DFT results

## monoclinic HfO2 [P21/c], Zr on Hf's site next to interstitial N, charge 0, spin 1/2, about C1 symmetry, nucleus: N with 1 O at 1.38 Å, 2 Hf at 2.18 to 2.21 Å and 1 Zr at 2.73 Å, part of the defect and with the most spin
r2SCAN on HSE06 geometries results
remark: this charge is never the stable one; in a test radical the isotropic part was over 25% off the all-electron value
isotropic ¹⁴N hyperfine coupling a: 45.3 MHz
axial ¹⁴N hyperfine coupling b (A∥ = a + 2b): 37.5 MHz

## α-cristobalite SiO2(101) surface with 4.9 single silanols/nm², etch step (*O)3SiCl + HCl(g) + H2O(g) → (*O)2SiCl2 + *OH + H2O(g) (HCl breaking the Si-O back bond, with H2O as the proton's relay), supercell cross-section 1.63 nm²
HSE06-D3(BJ)//r2SCAN+rVV10 with a ωB97M-V cluster correction results
remark: not checked against measurements; a better way to the gas may need less
desorption energy of the gaseous product: 0.34 eV

## pristine (111) facet of Ni, ordered monolayer of the carboxylic acid C12H25NO2 (R-COOH → RCOO* + ½ H2, R = 11-aminoundecyl), grafting density 3.85 molecules/nm², 1 per simulation cell
r2SCAN+rVV10 on rev-vdW-DF2 geometries results
remark: this kind of calculation missed its lab check; such changes were mostly too negative
change in work function on coating: -1.87 eV

## GaAl3P4 [P-43m], S on P's site, an ordered alloy
HSE06 + a hydrogenic model with r2SCAN's band mass results
remark: this method missed its lab check
transition level above valence band (+1/0): 2.16 eV
transition level below conduction band (+1/0): 0.15 eV

## carbon-depositing step COH* → OH* + C* on mixed aluminum/cobalt-terminated CoAl(110)
harmonic transition-state theory on r2SCAN+rVV10//rev-vdW-DF2 results
remark: the same calculation in rev-vdW-DF2 missed its lab check on barriers; the slab's lower magnetic state isn't used
log10 of the backward rate constant in s⁻¹ (300 °C, per site at unit coverages): -2.0

## Si-Si bond-breaking attack of HF2⁻(aq) on the SiH2(SiH3)-SiH3 cluster model of silicon, +1 explicit H2O, [etchant] = 1 M, associative route
r2SCAN-D4/SMD//B3LYP-D4 results
remark: this method missed its lab check; with so few waters the barrier may be far off
Gibbs energy barrier at 25 °C (largest rise from the reactants or any minimum reached first): 101.7 kJ/mol
log10 of the Eyring rate per bond in s⁻¹ (25 °C, 1 mol/L of etchant): -5.0

## reaction AlH(iPr-amd)* → AlH* + iPr-amd* on Co(0001), iPr-amd: N,N'-diisopropylacetamidinate
rev-vdW-DF2 results
zero-point correction to the forward barrier: -0.03 eV

## rhombohedral LaAlO3, Ti_Al, charge +1, atom: O with 1 Al at 1.91 Å, 1 Ti at 1.94 Å and 4 La at 2.53 to 2.94 Å, 1.9 Å from the defect
HSE06 ΔSCF on r2SCAN geometries results
remark: such values missed their lab check
core-level O 1s binding-energy shift (relative to the perfect crystal): 0.37 eV

## substrate-free ultrathin film of anatase-type TiO2 (parent space group I41/amd, (101) orientation, 4 cation layers), 2×1 supercell (39 Å²), on top and bottom faces alike 1 sets each of 3 O replaced by 2 N
PBEsol on r2SCAN+rVV10 geometries results
remark: not checked against measurements
surface energy (mean of both faces, relative to the crystal and free NH3 and H2O at 0 K): 2.50 J/m²
energy change from the bare film (per 3 O replaced by 2 N, taking up NH3 and giving off H2O, negative if favorable): 4.617 eV
magnitude of the difference between its faces' vacuum levels: 0.00 eV

## Al3Ir [P6_3/mmc], freestanding 1.16 nm thick membrane with (0001) surface orientation, made, 9 atomic planes thick, aluminum outermost on each side, initially 1.32 Å from the aluminum–iridium plane beneath
RPBE on rescaled r2SCAN geometries results
remark: not checked against measurements
excess energy over the bulk crystal (0 K): 0.213 eV/atom
excess energy per nominal surface area (0 K): 1.27 J/m²

## zircon-type ZrSiO4, F_O-H_i complex, charge -1, spin 1/2, about C1 symmetry, nucleus: F with 1 Si at 1.96 Å, 1 H at 2.03 Å and 2 Zr at 2.25 to 2.30 Å, part of the defect, 2.3 Å from the atom with the most spin
HSE06 results
remark: in a test radical the isotropic part was over 25% off the all-electron value
isotropic ¹⁹F hyperfine coupling a: 8.42 MHz
axial ¹⁹F hyperfine coupling b (A∥ = a + 2b): 12.7 MHz

## amorphous gallium-zinc oxide (1:2 Ga:Zn), O atom (bonded to 1 Ga and 2 Zn; 2.88 Å from the defect) at interstitial H (charge -1; as H on metal; nearest metals Zn at 1.6 Å, Zn at 1.7 Å, Ga at 2.5 Å, Zn at 2.9 Å and Zn at 2.9 Å)
HSE06 on r2SCAN geometries results
remark: such values missed their lab check; a learned potential made the glass; usually not the lowest form at this charge; includes a lasting rearrangement of the glass
quadrupole coupling C_Q of ¹⁷O: 4.86 MHz

## a-In–Ga–Zn–O with cation ratio In:Ga:Zn = 1:4:1, O atom (bonded to 3 Ga; 2.87 Å from the defect) at an O vacancy (charge 0; the missing O was bonded to 3 Ga; nearest metals Ga at 1.4 Å, Ga at 1.7 Å, Ga at 2.0 Å, Ga at 3.3 Å and Ga at 3.7 Å)
HSE06 on r2SCAN geometries results
remark: such values missed their lab check; a learned potential made the glass; includes a lasting rearrangement of the glass
quadrupole coupling C_Q of ¹⁷O: 5.74 MHz

## rutile SnO2 [P42/mnm], Zn on Sn's site next to interstitial H, in its lowest form at each charge
HSE06 results
remark: the supercell may bias an open shell's anisotropy; not checked against measurements
change in formation energy at a hydrostatic volume change of -1.5% (charge 0): 74 meV
change in formation energy at a hydrostatic volume change of +1.5% (charge 0): -82 meV
change in formation energy at -2% biaxial strain in the (001) plane (charge 0): 168 meV
change in formation energy at +2% biaxial strain in the (001) plane (charge 0): -210 meV
change in formation energy at -1% strain under uniaxial stress along [100] in the most favourable orientation (charge 0): 13 meV
change in formation energy at +1% strain under uniaxial stress along [100] in the most favourable orientation (charge 0): -26 meV

## 4H-SiC [P63mc], As on Si's site next to interstitial C, in its lowest form at each charge
HSE06 results
remark: not checked against measurements
relaxation volume (charge 0): 13.7 Å³
slope of the formation energy with tensile biaxial strain in the (001) plane (charge 0): -472 meV/%
slope of the formation energy with tensile strain under uniaxial stress along [100] (charge 0, minimum over orientations): -262 meV/%
slope of the formation energy with tensile strain under uniaxial stress along [100] (charge 0, maximum over orientations): -35 meV/%

## amorphous In-Ga-Zn oxide (In:Ga:Zn = 5:1:6), Ga atom (bonded to 4 O; 3.92 Å from the defect) at an O vacancy (charge 0; the missing O was bonded to 4 Zn; nearest metals Zn at 1.6 Å, Zn at 1.6 Å, Zn at 1.7 Å, Zn at 2.1 Å and Ga at 3.5 Å)
r²SCAN results
remark: such values missed their lab check; a learned potential made the glass
quadrupole coupling C_Q of ⁷¹Ga: -11.0 MHz
field-gradient asymmetry η: 0.57

## Rh [Fm-3m], crystal surface cut parallel to the (7 7 -1) plane, unreconstructed (110) vicinal
RPBE on rescaled PBEsol geometries results
remark: not checked against measurements
surface energy: 2.13 J/m²

## the reaction RuCl(CO)2* → RuCl(CO)* + CO* on Al/Ru-terminated RuAl(110)
harmonic transition-state theory on RPBE//rev-vdW-DF2 results
log10 of the forward rate constant in s⁻¹ (200 °C): 10.1
log10 of the forward rate constant in s⁻¹ (300 °C): 10.6
log10 of the forward rate constant in s⁻¹ (400 °C): 10.9
log10 of the backward rate constant in s⁻¹ (300 °C, per site at unit coverages): 7.2

## bare Mo(110), N atom (bonded to 2 C and Hf, and to Mo of the surface; one of 3 alike) of intact adsorbed Hf(NEt2)4, coverage 0.65 per nm²
RPBE ΔSCF on r2SCAN+rVV10 geometries results
remark: its lab check passed, but had no case like this
core-level N 1s binding energy (from the Fermi level, calibrated to one measured line): 398.64 eV

## reaction Cu(P(CH3)3)(acac)* → Cu(P(CH3)3)* + acac* on Al-terminated θ-CuAl2(001) precovered with 5.5 CH3 per nm², 1.83 nm² cell, acac: acetylacetonate
RPBE//rev-vdW-DF2 results
remark: the surface itself rearranges; the layer rearranges into a higher form than its reference, and a lower one may exist; it may split as it lands; only an estimate, as no saddle converged; the reactant is unbound in this method, so this means little
activation barrier from the adsorbed reactant: 0.14 eV

## amorphous In-Ga-Zn oxide (In:Ga:Zn = 2:1:3), O atom (bonded to 1 In, 1 Ga and 1 Zn; 3.72 Å from the defect) at interstitial H (charge -1; as a hydroxyl; nearest metals In at 2.5 Å, In at 2.5 Å, Zn at 2.9 Å, In at 2.9 Å and Zn at 3.0 Å)
LAK on r2SCAN geometries results
remark: such values missed their lab check; a learned potential made the glass; metals trap two of the electrons, and in HSE06 such forms are almost never as stable as charge +1; includes a lasting rearrangement of the glass
quadrupole coupling C_Q of ¹⁷O: 3.88 MHz

## baddeleyite (ZrO2), Ga_Zr-V_O complex, charge 0, spin 1/2, on the O site with 3 Zr at a mean 2.09 Å, about C1 symmetry, nucleus: Zr with 6 O at 2.04 to 2.28 Å, 3.48 Å from the atom with the most spin
r2SCAN on HSE06 geometries results
remark: hardly checked against measurements for such a metal; this charge is never the stable one; the orbital term is left out, and may be large; the isotropic part lacks core polarization; in a test radical the isotropic part was over 25% off the all-electron value
axial ⁹¹Zr hyperfine coupling b (A∥ = a + 2b): -9.27 MHz

## AlN, Be_Al-O_N complex, net charge 0 e
r²SCAN results
remark: such values missed their lab check
initial-state N 1s binding-energy shift from the perfect crystal (mean over 3 atoms 2.3 Å from the defect's centre): -0.20 eV
initial-state N 1s binding-energy shift from the perfect crystal (mean over 2 atoms 3.2 Å from the defect's centre): 0.11 eV
initial-state N 1s binding-energy shift from the perfect crystal (mean over 2 atoms 3.7 Å from the defect's centre): 0.08 eV
initial-state N 1s binding-energy shift from the perfect crystal (mean over 2 atoms 4.0 Å from the defect's centre): 0.04 eV

## wurtzite GaN [P63mc], Mn on Ga's site, charge +1, spin 3/2, about Cs symmetry, nucleus: Ga with 4 N at 1.93 to 2.02 Å, 3.18 Å from the atom with the most spin
DD-PBE0 on HSE06 geometries results
quadrupole coupling eQVzz/h of ⁶⁹Ga: 22.3 MHz
net spin on the atom (in its Voronoi cell): 0.006 electrons

## H–Si(100)(2×1) with one Si–H bond per dimer atom, band of the bend of CH bonded to two C and Si (mixed with the C-C stretch of CH bonded to two C; the 2nd highest in wavenumber of 3 such; one mode per cell) at the reacting site after the step Si-H* + CoCp2 → Si-C5H5* + CoH(C5H5), supercell cross-section 1.2 nm²
GGA-PBEsol results
remark: not checked against measurements; the product may have lower forms
infrared intensity (per cell, field normal to the surface): 0.6 km/mol

## GaAl7N8 [Cm], Ag on Al's site, an ordered alloy, on the 2a site with 4 N neighbours at a mean 1.90 Å
DD-RSH-CAM results
highest stable charge: 1 e
lowest stable charge: -2 e

## Ge-doped t-Hf0.75Zr0.25O2 (P42/nmc, 3.12% Ge on cation sites), no applied stress, one SQS realization with cell contents Hf23Zr8GeO64
r2SCAN+rVV10 results
remark: this method missed its lab check; functionals disagree widely
mean static permittivity (at fixed strain): 60.4
lowest principal static permittivity (at fixed strain): 18.0
middle principal static permittivity (at fixed strain): 79.0
highest principal static permittivity (at fixed strain): 84.1

## CH4 adsorbed on Ir(100)
optB88-vdW//rev-vdW-DF2 results
remark: the same calculation in rev-vdW-DF2 missed its lab check
adsorption energy (negative if bound): -0.18 eV

## fourth transition state in the aqueous cleavage of the Si-O bond of SiF-O at a corner of the prism Si6O9, on the edge between its two triangles, whose other corners bear H (a cluster model of SiO2) by acid hydrolysis with H3O⁺, 3 further explicit waters, etchant at 1 mol/L, associative path; at this point: Si-O breaks
ωB97M-V/SMD//B3LYP-D4 results
remark: a structure keeps a stray imaginary mode
Si-O Wiberg bond order (bond to the leaving group): 0.17
intrinsic atomic orbital charge on the central Si: 1.91 e
intrinsic atomic orbital charge on the leaving O: -0.86 e

## Al2O3 on (0001)-oriented GaN, Ga vacancy (charge +3; 6.1 Å into the GaN from the interface at the Ga face (0001) of GaN; nearest its centre are N at 0.2 Å, N at 1.6 Å and N at 1.6 Å) in a stack
PBEsol on HSE06 geometries results
remark: atoms' shifts narrowly missed their lab check; one small model of the interface; the glass has partly ordered; atoms move off their sites
initial-state N 1s binding-energy shift caused by the defect (one atom 0.2 Å from the defect's centre): 4.69 eV
initial-state N 1s binding-energy shift caused by the defect (mean over 3 atoms 1.6 Å from the defect's centre): 2.22 eV
initial-state Ga 2p binding-energy shift caused by the defect (one atom 3.0 Å from the defect's centre, the lower in value of 2 sorts there): 0.94 eV
initial-state Ga 2p binding-energy shift caused by the defect (one atom 3.0 Å from the defect's centre, the higher in value of 2 sorts there): 1.25 eV
initial-state Ga 2p binding-energy shift caused by the defect (one atom 3.1 Å from the defect's centre, the 3rd highest in value of 3 sorts there): 0.90 eV
initial-state Ga 2p binding-energy shift caused by the defect (one atom 3.1 Å from the defect's centre, the 2nd highest in value of 3 sorts there): 0.96 eV

## C2H2* → CHC* + H* on the Sc/Si-terminated ScSi(010) surface (lattice constants c < a < b)
optB88-vdW//rev-vdW-DF2 results
remark: not checked against measurements
reaction energy (each species adsorbed separately): 0.07 eV

## individual cobalt atom adsorbed on the (100) surface of copper under an equibiaxial compressive strain of 3%
RPBE results
remark: not checked against measurements
hopping diffusion barrier in the easiest direction: 0.511 eV
barrier for exchange with a surface atom: 0.923 eV